## LaAuPH (P3m1, trigonal)
GGA-PBEsol results
remark: doubtful: the gap is so narrow that the bands may be inverted
conduction-band effective mass: 0.60 mₑ

## cinnabar (mercury sulfide), Ge atom occupying a S lattice site, substitution level 1/12
MACE-MPA-0 (machine-learned potential) results
remark: doubtful: it includes the strain energy of another functional's geometry
substitution energy E_sub: 1.36 eV